{"formula": "Al5W", "sg": "No. 155", "case": "(10-10) biaxial strain, ε = +1%", "xc": "LDA+SOC", "volume [Å³/atom]": 15.0}